Calculated properties

With PBEsol + SOC + Landauer transport, we obtain for Sn at the Σ5 (210)[001] symmetric tilt grain boundary in fcc Ir (substituting for Ir, 1.21 solute atoms per nm²) (remark: the same calculation in r2SCAN missed its lab check on pure metals' clean boundaries; may not be converged) an added area-specific resistance vs. the undoped boundary of 0.069 fΩ m², a resistance-area product of 0.565 fΩ m², a mean electron reflectivity of 52.5 % and a ballistic Landauer conductance per unit area of 0.9288 ×10¹⁵ S/m².
Calculations on bcc Mo bicrystal with an asymmetric Σ17 61.9° boundary, (1 $\bar{5}$ 5)/($\bar{7}$ $\bar{1}$ 1), containing interstitial O (number 45 of 60 candidate sites, most stable first, ranked by a machine-learned force field, solute areal density 0.71 nm⁻²) with LAK + Landauer transport (remark: the same calculation in r2SCAN missed its lab check on pure metals' clean boundaries) yield an added area-specific resistance vs. the undoped boundary of 0.051 fΩ m², a resistance-area product of 1.08 fΩ m², a mean electron reflection probability for incidence from the (1 $\bar{5}$ 5) grain of 54.3 %, a mean electron reflection probability for incidence from the ($\bar{7}$ $\bar{1}$ 1) grain of 56.9 % and a ballistic Landauer conductance per unit area of 0.5167 ×10¹⁵ S/m².